Computed values

- 4H-silicon carbide, S on the Si site (SSi), at a cubic (k) Si lattice site, total spin moment 1 μB in the +1 charge state and 0 μB in the 0 charge state: HSE (remark: the same atoms are lower as another defect) ε(+/0) − E_v 2.20 eV, E_c − ε(+/0) 0.94 eV [measured: SiC (4H, P63mc): defect level below the conduction band 410 meV (for S, donor, deeper level, assigned to cubic site, Hall effect)]
- IGZO (P2/m), Zn on the Ga site (ZnGa), ordered cations, spin moment of 2 μB in the +1 charge state and 1 μB in the 0 charge state, with the +1 state in a metastable geometry: HISS (remark: this method missed its lab check) ε(+/0) − E_v 0.49 eV, E_c − ε(+/0) 3.55 eV
- β-gallium oxide, As on the O site (AsO), O site with Ga coordination number 3 and average bond distance 1.87 Å, supercell moment 0 μB for charge +1, 1 μB for charge 0, metastable atomic arrangement for charge 0: DD-r²SCAN (remark: one charge is never the lowest (negative U)) ε(+/0) − E_v 4.30 eV, E_c − ε(+/0) 1.24 eV
- Se on In's site in free-standing monolayer InSe: r²SCAN+rVV10 + spin-orbit coupling (remark: such values missed their lab check) ε(2+/+) − E_v -0.58 eV, E_c − ε(2+/+) 2.62 eV, defect level ε(+2/+1) with respect to the vacuum level -6.82 eV, ε(+/0) − E_v 0.28 eV, E_c − ε(+/0) 1.77 eV, defect level ε(+1/0) with respect to the vacuum level -5.96 eV
- baddeleyite (zirconia), Pd interstitial (Pd_i): HSE (remark: a lower state may be missing; less sure for a partly filled d or f shell; the carriers may be the host's own; a charge may not be stable; the host's gap may be too narrow; this method missed its lab check) ε(4+/2+) − E_v 0.37 eV, E_c − ε(4+/2+) 4.89 eV
- alpha-aluminum fluoride, C on the F site (CF): r²SCAN with HSE06 band edges (remark: the host's gap may be too narrow) ε(+/0) − E_v 4.72 eV, E_c − ε(+/0) 5.79 eV, ε(0/−) − E_v 6.75 eV, E_c − ε(0/−) 3.76 eV, ε(−/2−) − E_v 9.44 eV, E_c − ε(−/2−) 1.07 eV
- monoclinic hafnium oxide, vacancy–Sn defect pair (VO–SnHf), on O bonded to 3 Hf at 2.08 Å on average, magnetization 1 μB per cell at charge -1 and 0 μB per cell at charge -2: HSE ε(−/2−) − E_v 5.09 eV, E_c − ε(−/2−) 0.63 eV
- aluminum nitride, W interstitial (W_i): DD-RSH-CAM (remark: a lower state may be missing; the guest may have taken a host atom's site; spin-orbit coupling matters here, and is left out; less sure for a partly filled d or f shell; this method missed its lab check) ε(5+/4+) − E_v 0.90 eV, E_c − ε(5+/4+) 5.50 eV, ε(4+/3+) − E_v 1.52 eV, E_c − ε(4+/3+) 4.87 eV